Calculated properties

dried amorphous SiO2, with strained, exposed Si and 1.4 free OH per nm², reaction O-H* + Si2Cl6 → O-Si(SiCl3)Cl2* + HCl (first ligand exchange; SiCl3 = trichlorosilyl), cell area 1.45 nm²; RPBE//r2SCAN+rVV10 (remark: r2SCAN+rVV10 missed its lab check on barriers; may bind too strongly, as part of the slab is held; one patch of a glass that a learned potential made); barrier height ΔE‡ referenced to the adsorbed reactant state 0.96 eV